Computed values

According to LDA, phosphorus triiodide (space group R-3, #148) (ε_[1-100] = -0.5%, uniaxial) (remark: doubtful: this method may have relaxed the cell to another structure than the given one) has a strain energy E_s of 0.115 meV per atom and a stress along the uniaxial loading direction (positive for tension) of -0.227 GPa. At the PET-OMat-S (machine-learned potential) level, HfZr2TiO8 (space group C222) (-1.6% uniaxial strain along [001]) shows a strain energy E_s of 1.324 meV per atom and a stress along the uniaxial loading direction (positive for tension) of -1.928 GPa. According to CHGNet 0.3.0 (machine-learned potential), MoO12Re2W (space group P4mm, #99) (+1.6% isotropic strain within the (001) plane) has a strain energy E_s of 10.68 meV per atom and an average in-plane normal stress (+ tensile, − compressive) of 7.543 GPa. According to SevenNet-l3i5 (machine-learned potential), CHf5N4 (space group R-3m, #166) (ε = +2% along [0001], all other strain components zero) has a strain energy E_s of 5.709 meV per atom and a stress along the uniaxial loading direction (positive for tension) of 7.638 GPa.